Simulation summary

compound	symmetry	system	functional	remark	result
Mg3Y3Rh2Zn	P-62m	(10-10) surface, 12.8 Å film	r2SCAN	-	computed band gap 0.0 eV
CoRu$_{3}$NbTi$_{3}$	Amm2	-	r2SCAN	-	lattice constant a 3.078 Å; lattice constant b 8.700 Å; lattice constant c 8.693 Å
Ni$_{2}$CoVSi$_{5}$(010)	Imm2	5.7 Å film	TM	-	work function 4.8 eV
Ga$_{9}$TiSc$_{2}$	P4/mmm	substitutional Si impurity at the Ga site (site 4 of 4), 1 in 18	PBEsol	-	density of states within about 0.4 eV of the Fermi level 0.423 states/eV per atom
Ta2NbMoCo8	P3m1	neutral Co vacancy (site 1 of 4), 36-atom cell	r2SCAN	-	density of states within about 0.4 eV of the Fermi level 1.160 states/eV per atom; spin polarisation near the Fermi level -18.95 %; net spin moment of the cell 34.88 μB; largest spin moment on one atom 1.718 μB
Ga$_{3}$In$_{2}$As$_{2}$Sb$_{3}$(100)	Imm2	4.3 Å film	rev-vdW-DF2	doubtful: it includes the strain energy of another functional's geometry	surface energy 0.5 J/m2
Pd$_{2}$PTe$_{3}$	P-3m1	-	optB88-vdW	-	computed band gap 0.0 eV
CuNiRu$_{2}$	P4/mmm	substitutional Li impurity at the Cu site, 1 in 9	r2SCAN	-	substitution energy -0.1 eV
Cu$_{3}$Ni$_{3}$S$_{8}$	R-3m	substitutional Li impurity at the Cu site (6-fold site), 1 in 6	HSEsol	-	density of states within about 0.4 eV of the Fermi level 0.317 states/eV per atom
BaPb2C2O6F2	R-3m	sheet, 1 layer	HSE12s	-	computed smallest direct gap 5.567 eV
W5Mo3	P4/mmm	neutral Mo vacancy (site 2 of 2), 32-atom cell	r2SCAN+rVV10	-	density of states within about 0.4 eV of the Fermi level 0.541 states/eV per atom
Hf$_{3}$Y$_{5}$N$_{8}$	R-3m	neutral vacant Y site (site 1 of 3), 32-atom cell	TM	-	density of states within about 0.4 eV of the Fermi level 0.133 states/eV per atom
GaBAs2	P3m1	Zn substituting for Ga, 1 in 9	HSE06	doubtful	substitution energy 0.4 eV
Al$_{2}$GaPdRh$_{2}$Hf$_{3}$	Cm	-	r2SCAN	-	lattice constant a 7.264 Å; lattice constant b 12.45 Å; lattice constant c 3.359 Å
InTlSe	C2/m	-	LDA	doubtful: it includes the strain energy of another functional's geometry	energy of formation -0.3 eV/atom
Ga$_{6}$PAs$_{2}$Sb$_{3}$	Cm	-	MACE-MPA-0 (machine-learned potential)	-	volume 26 Å³/atom
AlSn4	-	(001) film, about 13 Å thick, with In for the outermost Sn	PBEsol	-	density of states within about 0.2 eV of the Fermi level 0.499 states/eV per atom
Mg2AgAlSe4	I-42m	(100) surface, 14.9 Å film	HSE06	-	ionization energy 6.5 eV
GeAs$_{2}$	Pbam	nanosheet, 2 layers	PET-OMat-S+D3(BJ) (machine-learned potential)	-	cleavage energy 0.5 J/m2
ZrS$_{2}$(100)	P2$_{1}$/m	14.4 Å film	PBEsol	-	electron affinity 5.0 eV
NiVGe	P2$_{1}$/m	-	r2SCAN	-	volume 13 Å³/atom
HfS	I41md	(110) surface, 8.3 Å film	HISS	-	computed smallest direct gap 0.297 eV
PtRhV$_{6}$	Pm-3	-	AM05	-	density of states within about 0.4 eV of the Fermi level 1.151 states/eV per atom
SnIn$_{2}$AgAu$_{2}$	P-4m2	neutral Sn antisite on the Ag site, 24-atom cell, from the pure elements	LDA	doubtful: it includes the strain energy of another functional's geometry	defect formation energy -0.9 eV